According to PBE0-D3(BJ)//ωB97X-D3(BJ), the gas-phase dissociation MoMeF2 → MoMeF + F (remark: not checked against measurements) has a D_0 of 5.32 eV.